Cs<sub>2</sub>CoCl<sub>5</sub> (P4/mmm) by r2SCAN+U+rVV10 → magnetic moment 0.00 μB per atom
BaCrSe<sub>2</sub> (Pmmn) by DFT (r2SCAN) (remark: the magnetic order is undecided) → magnetic moment 1.00 μB per atom